compound	case	method	remark	result
Cu substituting for one Ni atom 1.7 Å beneath the (100) surface of ferromagnetic Ni	-	rev-vdW-DF2	this method missed its lab check on pure metals	ΔE for host + Cu(s) → host with Cu replacing one Ni + Ni(s, ferromagnetic) 0.21 eV; energy change on moving the impurity to this site from an equivalent site 5.2 Å below the surface 0.07 eV
Mo in place of one Si atom 2.5 Å below the Si-terminated tetragonal WSi2(112) surface	-	r²SCAN+rVV10 on rescaled rev-vdW-DF2 geometries	the same calculation in rev-vdW-DF2 missed its lab check on pure metals	reaction energy ΔE for host + Mo(s) → Mo-substituted host + Si(s) 1.93 eV; energy change on moving the impurity to this site from an equivalent site 4.4 Å below the surface -0.33 eV
single C-for-Co substitution 2.1 Å under the mixed Al–Co termination of CoAl(110)	C relaxes off the site	rev-vdW-DF2	this method missed its lab check on pure metals	substitution energy with C referenced to gas-phase CH$_{4}$ minus 2 H$_{2}$ and Co to ferromagnetic bulk Co 3.43 eV; energy change on moving the impurity to this site from an equivalent site 4.1 Å below the surface -1.74 eV
W in place of one Al atom in the top plane of the Al-terminated Al3Ta(110) surface	-	r²SCAN+rVV10 on rescaled rev-vdW-DF2 geometries	the same calculation in rev-vdW-DF2 missed its lab check on pure metals	reaction energy ΔE for host + W(s) → W-substituted host + Al(s) 2.89 eV; energy change on moving the impurity to this site from an equivalent site 5.3 Å below the surface 0.85 eV
Si-terminated PtSi(011) slab with In substituted at one Si site 5.1 Å below the surface	axes b < a < c	r²SCAN+rVV10 on rescaled rev-vdW-DF2 geometries	the same calculation in rev-vdW-DF2 missed its lab check on pure metals	substitution energy of In for Si (In referenced to gas-phase InH$_{3}$ minus 3/2 H$_{2}$, Si to solid Si) -1.51 eV
single Zr-for-Sc substitution 2.6 Å under the mixed Al–Sc termination of Al$_{3}$Sc(111)	-	BEEF-vdW on rescaled rev-vdW-DF2 geometries	the same calculation in rev-vdW-DF2 missed its lab check on pure metals	reaction energy ΔE for host + Zr(s) → Zr-substituted host + Sc(s) -0.22 eV; energy change on moving the impurity to this site from an equivalent site 4.9 Å below the surface -0.02 eV
substitutional Mo at the Al site 2.1 Å below the Al/Ni-terminated NiAl(110) surface	-	BEEF-vdW on rescaled rev-vdW-DF2 geometries	the same calculation in rev-vdW-DF2 missed its lab check on pure metals	reaction energy ΔE for host + Mo(s) → Mo-substituted host + Al(s) 1.97 eV; energy change on moving the impurity to this site from an equivalent site 4.2 Å below the surface -0.36 eV
F in place of one Mo atom 5.0 Å below the Si-terminated tetragonal MoSi2(112) surface	F relaxes off the site	RPBE on rescaled rev-vdW-DF2 geometries	the same calculation in rev-vdW-DF2 missed its lab check on pure metals	substitution energy of F for Mo (F referenced to gas-phase HF minus ½ H$_{2}$, Mo to solid Mo) 4.62 eV
single Pt-for-Ti substitution 1.3 Å under the Al-terminated (110) face of γ-phase TiAl	indices of the four-atom cell	r²SCAN+rVV10 on rescaled rev-vdW-DF2 geometries	the same calculation in rev-vdW-DF2 missed its lab check on pure metals; the slab may have a lower magnetic state	reaction energy ΔE for host + Pt(s) → Pt-substituted host + Ti(s) -1.22 eV; energy change on moving the impurity to this site from an equivalent site 4.2 Å below the surface -0.37 eV
substitutional Mo impurity at a lattice site 2.1 Å beneath the (0001) surface of Ru	-	RPBE on rescaled rev-vdW-DF2 geometries	the same calculation in rev-vdW-DF2 missed its lab check on pure metals	reaction energy ΔE for host + Mo(s) → Mo-substituted host + Ru(s) -0.60 eV; energy change on moving the impurity to this site from an equivalent site 4.2 Å below the surface -0.39 eV
Al-doped Mo(110) (one substitutional Al in the topmost layer)	-	BEEF-vdW on rescaled rev-vdW-DF2 geometries	the same calculation in rev-vdW-DF2 missed its lab check on pure metals	reaction energy ΔE for host + Al(s) → Al-substituted host + Mo(s) -1.28 eV; energy change on moving the impurity to this site from an equivalent site 4.4 Å below the surface -0.69 eV
substitutional B impurity at a lattice site 4.7 Å beneath the (111) surface of Al	B relaxes off the site	RPBE on rescaled rev-vdW-DF2 geometries	the same calculation in rev-vdW-DF2 missed its lab check on pure metals	substitution energy of B for Al (B referenced to gas-phase BH$_{3}$ minus 3/2 H$_{2}$, Al to solid Al) 0.98 eV
substitutional Cl impurity at a lattice site 4.3 Å beneath the (111) surface of Rh	-	rev-vdW-DF2	this method missed its lab check on pure metals	substitution energy of Cl for Rh (Cl referenced to gas-phase HCl minus ½ H$_{2}$, Rh to solid Rh) 3.44 eV
S in place of one Si atom 1.4 Å below the Si-terminated MnP-type RhSi(011) surface	axes b < a < c, S relaxes off the site	RPBE on rescaled rev-vdW-DF2 geometries	the same calculation in rev-vdW-DF2 missed its lab check on pure metals	substitutional formation energy E$_{f}$ (μ_S from gaseous H$_{2}$S minus H$_{2}$, μ_Si from bulk solid Si) 1.07 eV
Zn substituting for one Ru atom at a depth of 0.2 Å in Ru/Si-terminated RuSi(110) (CsCl structure)	-	BEEF-vdW on rescaled rev-vdW-DF2 geometries	the same calculation in rev-vdW-DF2 missed its lab check on pure metals	reaction energy ΔE for host + Zn(s) → Zn-substituted host + Ru(s) 1.17 eV; energy change on moving the impurity to this site from an equivalent site 4.2 Å below the surface -1.71 eV
substitutional Cu on the Ru site in amorphous Ru$_{50}$Ta$_{50}$	mean over sites	RPBE on r²SCAN geometries	not checked against measurements; a learned potential made the glass; only 2 sites gave a value	E$_{sub}$ with μ_Cu and μ_Ru set to the bulk elements 0.40 eV